{"formula": "CuSi", "sg": "F-43m, #216", "xc": "HSE06 hybrid DFT", "density of electronic states g(E) within roughly 0.2 eV on either side of the Fermi level [states/eV per atom]": 0.511, "average v_F [10⁵ m/s]": 10.72}